{"compound": "HfNb5Pd4Al6 intermetallic", "space_group": "Amm2", "method": "PET-OMAD-S (machine-learned potential)", "volume [Å³/atom]": 16.8}
{"compound": "silver gallium aluminum selenide Ag3Ga2AlSe6", "space_group": "I-4", "method": "r2SCAN+D4", "calculated widest gap near the Fermi level [eV]": 1.173, "calculated gap between filled and empty levels [eV]": 1.173}
{"compound": "TlO3Cl", "space_group": "R3m", "method": "AFQMC", "cohesive energy [eV/atom]": 2.644}
{"compound": "YAP (yttrium orthoaluminate)", "system": "C_O (5-fold site), 1/24 substitution", "method": "HSE06", "substitution energy [eV]": 9.36}
{"compound": "magnesium copper tin sulfide MgCuSnS4", "space_group": "Imma", "system": "Sb_Mg, 1/4 substitution", "method": "HSE12", "density of states within about 0.4 eV of the Fermi level [states/eV per atom]": 0.296}
{"compound": "SrCu3", "space_group": "R-3m", "system": "(11-20) surface, 8.3 Å film", "method": "PBEsol", "density of states within about 0.2 eV of the Fermi level [states/eV per atom]": 0.418}
{"compound": "ScMnPt2 intermetallic", "space_group": "P4/mmm", "system": "neutral V_Sc, supercell size: 32 atoms", "method": "PBEsol+DMFT", "largest lasting moment of a d shell in the paramagnet [μB]": 3.901, "largest instantaneous moment of a d shell [μB]": 4.001}
{"compound": "Cs2LiPO4", "space_group": "Cmc21", "system": "Pt_Li, 1/4 substitution", "method": "HSE06", "calculated widest gap near the Fermi level [eV]": 2.588, "calculated gap between filled and empty levels [eV]": 2.260, "net spin moment of the cell [μB]": 1, "largest spin moment on one atom [μB]": 0.608}
{"compound": "TiAl3", "space_group": "R-3m", "system": "neutral Al vacancy (next to 9 Al and 3 Ti), 36-atom cell, Ti-rich", "method": "HSE06", "remark": "doubtful: it includes the strain energy of another functional's geometry", "formation energy [eV]": 1.88}
{"compound": "BaMnFeAs2", "space_group": "I-4m2", "system": "(100) surface, 7.9 Å film", "method": "r2SCAN+rVV10", "remark": "doubtful: it includes the strain energy of another functional's geometry", "surface energy [J/m2]": 0.98}
{"compound": "BaZnSi", "space_group": "P63/mmc", "system": "(11-20) surface, 8.6 Å film", "method": "r²SCAN", "electron affinity [eV]": 2.85}
{"compound": "GaAl5As4Sb2", "space_group": "P2", "system": "Mg_Al (site 1 of 3), 1/10 substitution", "method": "PBEsol+D3(BJ)", "calculated widest gap near the Fermi level [eV]": 0.505, "calculated gap between filled and empty levels [eV]": 0.000}
{"compound": "potassium sodium mercury bromide KNaHg2Br6", "space_group": "R-3", "system": "(11-20) slab, film 3.6 angstroms in thickness", "method": "EV93", "ionization energy [eV]": 6.12}
{"compound": "MgGa2SiAs4 (1 0 0)", "space_group": "I-42m", "system": "film 14.4 angstroms in thickness", "method": "r²SCAN", "surface energy [J/m2]": 1.30}
{"compound": "Ag2AsSe3", "space_group": "Imm2", "system": "(010) surface, 18.0 Å film", "method": "BLYP", "remark": "doubtful: it includes the strain energy of another functional's geometry", "surface energy [J/m2]": 0.18}
{"compound": "EuCoO3", "space_group": "Pnma", "method": "r²SCAN", "remark": "doubtful", "formation energy [eV/atom]": -2.23}